Calculated properties

Within r2SCAN, NaIr$_2$Ge$_2$ in I4/mmm is found to have a cell volume per atom of 17.6 Å^3/atom.
Within r2SCAN+U, Ac$_2$NiCoO$_6$ in P2$_1$/c is found to have a density of 9.07 g/cc.
Rb$_2$PdSb$_2$ in Cmcm was studied in HSE06 with spin-orbit coupling, where its computed band-gap energy equals 1.25 eV.
Within r2SCAN, Ca$_2$Er$_6$P$_7$ in Fm-3m (remark: 4f moments left out) is found to have a net magnetic moment μ of 0.06 Bohr magnetons per atom.
Within r2SCAN, RbCuNiF$_6$ in F-43m is found to have a net magnetic moment μ of 0.00 Bohr magnetons per atom.
Within r2SCAN+U, CdNi$_2$F$_7$ in C2/c is found to have a cell volume per atom of 13.4 Å^3/atom.
LuScBe2Ga2 in P3m1 was studied in r2SCAN, where its cell volume per atom equals 16.1 Å^3/atom.
Co5Be2P in I4/mmm was studied in r2SCAN, where its density equals 7.39 g/cc, its decomposition energy (negative if stable) equals 108 meV atom⁻¹, its energy of cohesion equals 4.53 eV per atom and its density of states at the Fermi level equals 0.28 per eV per atom.
Within r2SCANh, chalcopyrite AgGaS2 in I-42d is found to have a computed direct band gap of 2.26 eV, a density of 4.67 g/cc and a decomposition energy (negative if stable) of -77 meV atom⁻¹. As measured, AgGaS2 (I-42d) has a band gap of 2.69 eV (chalcopyrite, 300 K, direct) and a density of 4.7 g/cm³.
BiGaO3 in Cm was studied in r2SCAN+rVV10, where its density equals 8.46 g/cc, its decomposition energy (negative if stable) equals 16 meV atom⁻¹ and its energy of cohesion equals 4.53 eV per atom.
Within HSE06, half-Heusler TaFeSb is found to have a K$_{HSE06}$ of 201 GPa, a shear modulus (HSE06) of 104 GPa and a modulus of elasticity (HSE06) of 266 GPa.
SnGeSe$_2$ in P2$_1$/m was studied in r2SCAN, where its net magnetic moment μ equals 0.00 Bohr magnetons per atom.
Within PBE, Nb$_3$B$_3$C in Cmcm is found to have an E$_{form}$ of -0.73 eV per atom.
LiNiF$_3$ in R-3 was studied in r2SCAN+U, where its E$_{form}$ equals -2.64 eV per atom.
Tl$_4$CdTe$_3$ in I4/mcm was studied in r2SCAN, where its cell volume per atom equals 31.5 Å^3/atom.
Cs$_2$P$_4$O$_{11}$ in C2 was studied in r2SCAN, where its ion-clamped dielectric constant (r²SCAN) equals 2.24.